Calculated properties

formula & symmetry & case & experiment & functional & remark & result \\
\hline
Sc2ZrZn & No. 123 & - & - & WC & doubtful: the average over energy may be far from the value at the Fermi level itself, and can even change the other way & density of states within about 0.2 eV of the Fermi level 1.012 states/eV per atom \\
Cd3Te2Cl2 & No. 199 & - & - & DFT (PBEsol) & - & mean electron mass 0.18 m_e \\
Sc2GeSb2Te7 & No. 164 & (0001)-plane biaxial strain: +1% & - & HSE06 hybrid DFT & - & computed smallest direct gap 0.830 eV \\
B1 SrS & - & - & smallest direct gap 4.83 eV (NaCl type, single crystal, 2 K, direct gap at X point) & DFT-LDA & - & computed smallest direct gap 2.773 eV \\
Sc2Ru3Sn & No. 65 & - & - & rev-vdW-DF2 & - & computed band gap 0.00 eV \\
Sr6SnSiNF & No. 216 & - & - & r2SCAN meta-GGA & - & lowest optical phonon at the zone centre (negative if imaginary) -37.78 cm⁻¹ \\
La2SbSe & No. 123 & - & - & DFT (PBEsol) & - & resistivity times mean free path, ρλ (mean over directions) 21.78 10⁻¹⁶ Ω m²; resistivity times mean free path, ρλ (in the basal plane) 22.24 10⁻¹⁶ Ω m²; resistivity times mean free path, ρλ (along c) 20.93 10⁻¹⁶ Ω m²; Poisson's ratio (Hill average) 0.273; longitudinal speed of sound in a polycrystal 4.160 km/s; transverse speed of sound in a polycrystal 2.324 km/s \\
2H-SnS2 & - & +1.5% shear deformation between [0001] and [11-20] & unstrained SnS2 (P-3m1): band gap 2.2 eV (298 K, direct) & r2SCAN meta-GGA & - & computed band gap 1.90 eV \\
V2Co & I4/mcm & - & - & BEEF-vdW & - & volume 12.7 Å³/atom \\
MgV2O6 & No. 12 & - & - & SCAN0 & - & computed smallest direct gap 5.273 eV \\
In2Y6Ga3Si & No. 107 & - & - & SevenNet-l3i5 (machine-learned potential) & - & lowest optical phonon at the zone centre (negative if imaginary) 36.32 cm⁻¹ \\
HfPtPd2 & No. 123 & - & - & SevenNet-0 (machine-learned potential) & - & volume 16.3 Å³/atom \\
Rb2SiH6 & Fm-3m & - & - & AM05 & - & energy of formation -0.27 eV/atom \\
KLi2As & Pmmn & - & - & PET-OMAD-S+D3(BJ) (machine-learned potential) & - & volume 20.9 Å³/atom \\
LiLaYC3O9F & No. 156 & - & - & r2SCAN meta-GGA & - & energy of formation -2.55 eV/atom \\
Ti2Sn3S4Se6 & No. 156 & - & - & r²SCAN+D3(BJ) & without LO-TO splitting & top optical phonon 347 cm-1 \\
V5Os & No. 65 & - & - & HSE06 hybrid DFT & - & energy of formation -0.35 eV/atom \\
In2NP & No. 25 & - & - & r2SCAN meta-GGA & - & volume 20.1 Å³/atom \\
chalcopyrite ZnSnSb2 & - & - & - & optB88-vdW & doubtful: it includes the strain energy of another functional's geometry & energy of formation -0.04 eV/atom \\
double perovskite Sr2AlNbO6 & - & +1.6% uniaxial deformation along [110] & - & AM05 & - & mean electronic relative permittivity 4.630; long-wavelength refractive index (mean over directions) 2.152 \\
Cs2SI4 & No. 139 & - & - & DFT (PBEsol) & without LO-TO splitting & top optical phonon 206 cm-1 \\
TlScF6 & No. 148 & +1.2% uniaxial deformation along [0001] & - & r2SCAN meta-GGA & - & volume 15.2 Å³/atom \\
SO2 & Aea2 & - & - & HSE06+D3(BJ) & - & computed smallest direct gap 5.035 eV \\
La2Pd2SiAs & No. 187 & - & - & HSE06 hybrid DFT & - & computed band gap 0.00 eV \\